First-principles data

Within Meep, on r²SCAN, monoclinic MoOs2 (C2/m) is found to have an image contrast of the mask's dense lines of 90.9 % and a mask's best-focus shift between two pitches of 12.8 nm.

Within DFT-r2SCAN, a (101)-oriented surface of tetragonal CaCu4P3 (P4/mmm) is found to have a surface energy of 0.83 J m⁻².

Within rev-vdW-DF2, Pb2La4I3 (P-3m1) is found to have a ρ_calc of 6.57 g/cm3, an energy relative to the most stable decomposition products of 16 meV atom⁻¹ and a total DOS at the Fermi energy of 0.32 per eV per atom.

Ba12Pt5Ag (C2/m) was studied in r²SCAN+rVV10, where its elastic shear modulus equals 6 GPa and its modulus of elasticity in tension equals 17 GPa.